| crystal | space group | system | method | remark | result | measured |
|---|---|---|---|---|---|---|
| CaHfN2 (calcium hafnium nitride) | R-3m | - | HSE06 | - | theoretical min. direct gap 2.34 eV | - |
| Ba-Pt-In compound BaPt2In2 | I4/mmm | - | r2SCAN+rVV10 | - | theoretical band gap 0.00 eV | - |
| Cu2ZnIn2S5 (copper zinc indium sulfide) | Cm | (010) face | RPBE | on (010), nearest to In and S | activation barrier E_a for dissociating gaseous H2 on the surface, calculated with the RPBE functional 0.62 eV; DFT-RPBE transition state energy for dissociative chemisorption of H2 0.62 eV | - |
| wurtzite LiCl | - | - | HSE06+D3 | - | theoretical band gap 7.56 eV | LiCl (rock-salt, Fm-3m): band gap = 9.5 eV (approximate) |
| Zn3CoFe8O16 (zinc cobalt iron oxide) | R3m | - | r2SCAN+U | - | maximum magnetic moment on an individual atom 4.00 μ_B; μ_0M 0.00 T; lowest energy among non-FM spin configurations, referenced to FM -74 meV per magnetic atom | - |
| Ag3ScCl6 | R-3 | - | r2SCAN | - | volume per atom 23.6 Å³ per atom | - |
| Hf-Nb-Mo compound HfNb6Mo2 | C2/m | (110) face | r2SCAN | - | vacuum work function 3.65 eV | - |
| NdAg3Te3 (neodymium silver telluride) | R-3 | neutral vacancy on the Te sublattice | r2SCAN+rVV10 | 4f moments left out | vacancy-induced change in total magnetic moment 0.00 μ_B | - |